Computed values

## Nb2N [P-31m], interstitial Cl, another low site, Cl next to 6 Nb and 1 N, host N displaced off the lattice sites, 2.07 Å from the nearest ideal Nb site
DFT-r2SCAN results
shortest Cl-Nb distance: 2.32 Å
shortest Cl-N distance: 2.78 Å
distance of Cl from the nearest vacated N site: 2.3 Å